{"compound": "BaCaF4", "space_group": "R-3m", "system": "(11-20) surface, 8.3 Å film", "method": "DFT-PBEsol", "surface energy [J/m²]": 0.36}
{"compound": "CoAl", "space_group": "P-6m2", "system": "(11-20) surface, 8.1 Å film", "method": "DFT (LDA)", "remark": "doubtful: it includes the strain energy of another functional's geometry", "surface energy [J/m²]": 2.42}
{"compound": "β-Ga2O3", "space_group": "C2/m", "system": "(100) slab, film thickness 17.9 Å", "method": "DFT-PBEsol", "surface energy [J/m²]": 0.60}
{"compound": "Mo2Ta", "space_group": "Fmmm", "system": "(110) slab, film thickness 3.9 Å", "method": "MACE-MPA-0 (machine-learned potential)", "surface energy [J/m²]": 2.86}
{"compound": "GeO4Si", "space_group": "C222_1", "system": "(110) slab, film thickness 10.0 Å", "method": "SevenNet-l3i5 (machine-learned potential)", "surface energy [J/m²]": 1.02}
{"compound": "InN3ScY", "space_group": "I4mm", "system": "(110) slab, film thickness 7.0 Å", "method": "DFT (LDA)", "remark": "doubtful: it includes the strain energy of another functional's geometry", "surface energy [J/m²]": 1.18}
{"compound": "beta-Si3N4", "space_group": "P63/m", "system": "(0001) surface, 4.4 Å film", "method": "SevenNet-l3i5 (machine-learned potential)", "surface energy [J/m²]": 2.78, "experimental value": "Si3N4 (phase not stated): mean surface energy = 1.8 J/m² (powder, clean, not oxidised)"}
{"compound": "MgZnO2", "space_group": "Cmmm", "system": "(010) surface, 7.9 Å film", "method": "PET-OMAD-S (machine-learned potential)", "surface energy [J/m²]": 3.26}